First-principles data

## NaAgAl2Se4 in No. 82
AM05 results
remark: doubtful: it includes the strain energy of another functional's geometry
enthalpy of mixing ΔH_mix from the I-42d end members AgAlSe2 and NaAlSe2: 16.32 meV per atom